Computed values

* PbGe7(1 0 0) slab in P-43m, no. 215: r2SCAN surface energy σ 0.82 J m-2
* Ga15CoSi16O48(0001) slab in P31m, no. 157: r2SCAN surface energy σ 1.08 J m-2
* TiZrAs(1 1 0) slab in I4/mmm, no. 139: r2SCAN surface energy σ 1.82 J m-2
* Hg2Ti4N(3 3 1) slab in Fd-3m, no. 227: r2SCAN+rVV10 surface energy σ 1.75 J m-2
* InAg4Mg3(01-15) slab in R-3m, no. 166: r2SCAN surface energy σ 0.93 J m-2
* CdAuAg3(0 1 0) slab in P21/m, no. 11: r2SCAN surface energy σ 0.86 J m-2
* Bi12Ir4Sr(1 0 0) slab in Im-3, no. 204: r2SCAN+rVV10 surface energy σ 0.80 J m-2
* MoVTi3(0 1 0) slab in P21/m, no. 11: r2SCAN surface energy σ 2.18 J m-2